Simulation summary

compound & space group & method & computed energy gap for the semiconducting spin direction [eV] \\
\hline
Eu2O(OH)2 & P-3m1, #164 & r²SCAN+rVV10 & 4.74 \\